When a 2D form of trigonal CuI (space group No. 164) (1L) is calculated with SCAN, the hole mass (harmonic mean over directions) is 0.582 m_e. When triclinic K$_2$H$_2$SSe (space group No. 2) is calculated with PBEsol+SOC, the hole mass (harmonic mean over directions) is 0.919 m_e. When rhombohedral La$_2$PbSnO$_6$ (space group No. 146) is calculated with OFR2, the hole mass (harmonic mean over directions) is 2.100 m_e. We ran GGA-PBEsol on monoclinic CdMg$_2$Zn$_2$O$_5$ (space group No. 5) and found that its hole mass (harmonic mean over directions) is 0.773 m_e, its median energy of the optical transitions is 7.110 eV and its energy of mixing from CdZn4O5 and CdMg4O5 in the I-4 structure is -5.656 meV/atom.